First-principles data

At the PBEsol level, BaPt4Cd [F-43m] (on the lattice of BaPt4In) shows a calculated E_g of 0.00 eV.

According to PET-OMat-S (machine-learned potential), Nb5VN3 [Cm] has a transverse wave speed c_T in a polycrystalline solid of 3.607 km s⁻¹ and a Θ_D (elastic) of 507.1 K.

At the PBEsol level, Zn2Ge2P3Sb [C2] (on the lattice of Zn2Ge2P3As) (remark: doubtful) shows a static relative permittivity of 15.6.

According to LDA, TaNbPd [P4/nmm] has an atomic volume of 16.2 Å^3/atom.

According to PBEsol+DMFT, FeCuO [P4/nmm] (remark: not the ground state) has a largest persistent d-electron local moment in the paramagnet of 3.713 Bohr magnetons and a largest instantaneous d-shell moment m_inst of 3.775 Bohr magnetons.

At the PBEsol level, CaZnBr2 [R-3m] shows a directionally averaged hole effective mass (harmonic mean) of 1.382 mₑ, a Voigt–Reuss–Hill shear modulus of 4.26 GPa, a Young's modulus E in the Hill approximation of 10.74 GPa, an elastic stiffness constant C11 of 23.49 GPa and an elastic stiffness constant C12 of 5.30 GPa.

According to r2SCAN, zinc-blende BeS [F-43m] (+1.5% biaxial strain in the (001) plane) has a lowest ω_opt(Γ) (< 0 if imaginary) of 540.3 cm^-1.

According to r2SCAN+rVV10, MgSnZn2O4 [Pmm2] (remark: doubtful) has a directionally averaged hole effective mass (harmonic mean) of 1.358 mₑ.